Computed values

Within SevenNet-0 (machine-learned potential), monoclinic Mg₂Nb₂S₇ in C2/m is found to have a K0 of 41 GPa. Within SOGGA11, hexagonal Hf₄ZnGaN₂ in P6̄m2 is found to have a D(E) averaged from about 0.2 eV below to about 0.2 eV above EF of 0.333 states/eV per atom.